rev-vdW-DF2 gives ordered InSe$_{0.25}$S$_{0.75}$ (P1) a mean electron mass of 0.27 m_e.
HLE17 gives the (100) surface of Zn$_2$SiO$_4$ (zinc silicate) (I$\bar{4}$2m) (11.8 Å thick) an ionization energy of 9.37 eV.
HSEsol predicts that the neutral Co vacancy (VCo) (next to 4 B, 4 Co and 7 Fe) in Fe$_5$Co$_3$B$_4$ (Cm) (36 atoms/cell) has a density of states within about 0.4 eV of the Fermi level of 0.285 states/eV per atom, a spin polarisation near the Fermi level of -16.74 %, a net spin moment of the cell of 52.16 μB and a largest spin moment on one atom of 3.169 μB.
DFT-HSE06 gives Au$_6$CuAl$_2$ (Fmmm) a density of states within about 0.2 eV of the Fermi level of 0.238 states/eV per atom.
SevenNet-l3i5 (machine-learned potential) gives HfZr2Co3 (P-3m1) a volume of 16.1 Å³/atom.
DFT-r2SCAN gives the (11$\bar{2}$0) surface of ordered InP$_{0.25}$Sb$_{0.75}$ (R3m) (4.5 Å thick) a mean distance to the nearest neighbour of 2.682 Å, a distance between the film's outermost nuclei of 3.083 Å and a shortest distance between two atoms of 2.496 Å.
N12 predicts that CaLaFeSnO$_6$ (Pc) (remark: not the ground state) has a largest spin moment on one atom of 3.866 μB.
r2SCAN+rVV10 gives a Co dopant on a Fe site (CoFe) in FeAlGe (P4$_2$/mmc) (1/8 substitution) a substitution energy of -0.56 eV.
optB88-vdW predicts that a free-standing 2D crystal of Ag$_2$HfCl$_6$ (P$\bar{3}$1m) (1L nanosheet) has an ionization energy of 7.14 eV.
optB86b-vdW gives ordered Zr$_{0.75}$Ti$_{0.25}$N (I4/mmm) a density of states within about 0.4 eV of the Fermi level of 0.398 states/eV per atom.
DFT-HSE06 gives a (010) film of MnB4 (about 11 Å thick, with C for the outermost B) a spin polarisation near the Fermi level of 43.96 % and a largest spin moment on one atom of 2.573 μB.
DFT-PBEsol predicts that V3Ru (Fm-3m) has a density of states within about 0.2 eV of the Fermi level of 0.554 states/eV per atom and a mean Fermi velocity of 4.963 10⁵ m/s.
In the lab, undoped SiO2 (phase not stated) shows a band gap of 9.0 eV (300 K). TM gives a Li dopant on a Si site (LiSi) (site 1 of 2) in SiO$_2$ (silicon dioxide) (C2/m) (1/12 substitution) a computed widest gap near the Fermi level of 3.257 eV and a computed gap between filled and empty levels of 0.405 eV.
PET-OMat-S (machine-learned potential) predicts that Ba$_3$Mg$_2$As$_4$ (C2/m) has a volume of 30.4 Å³/atom.
DFT-r2SCAN gives the neutral O vacancy (VO) in Cd$_2$OS (P3m1) (36 atoms per supercell, pure elements as reference) a defect formation energy of 2.72 eV.
DFT-r2SCAN predicts that Ti$_5$Mo (Cmmm) has a volume of 16.9 Å³/atom.